{"compound": "zinc selenide (ZnSe)", "system": "Zn-site C (C_{Zn})", "method": "r²SCAN", "remark": "this charge state isn't settled", "r_min(C–Se), charge state q = -2 [Å]": 1.80, "C off-site displacement, q = -2 [Å]": 2.84}